When a vacancy on the hafnium sublattice in HfSi (Pnma, no. 62) is calculated with r2SCAN meta-GGA (remark: not checked against measurements; a lower path may exist), the a-axis migration volume is 9.7 Å3, the harmonic transition state theory (hTST) attempt frequency for jumps along a is 13 THz and the absolute value of the saddle-point imaginary phonon frequency for diffusion along a is 2.4 THz. When antimony incorporated on the silicon sublattice in quartz (SiO2) (P3_221, no. 154) (charge 0, spin 1/2, about C1 symmetry, nucleus: Si with 4 O at 1.60 to 1.63 Å, 3.08 Å from the atom with the most spin) is calculated with r2SCAN on HSE06 geometries, the integrated spin magnetization in the atom's Voronoi volume is 0.000 electrons. We ran ωB97M-V//ωB97X-D3(BJ) on gaseous PdF2 (name: palladium difluoride) (remark: the singlet is spin-contaminated, so the true gap may differ much; a ground state's spin is unsure) and found that its singlet–triplet electronic energy gap (ES − ET) is 0.04 eV. When the third intermediate in the aqueous cleavage of the Si-N bond of Si(NH2)2(OH)-NHSiH3 (a cluster model of silicon nitride) by H2F3⁻ (3 further explicit waters, etchant at 1 mol/L, associative path; at this point: adduct) is calculated with ωB97M-V/SMD//B3LYP-D4, the Wiberg bond index (WBI) for the Si-N bond to the departing group is 0.66, the intrinsic atomic orbital (IAO) charge on the Si center is 1.83 e and the IAO-derived partial atomic charge on the N being displaced is -1.19 e.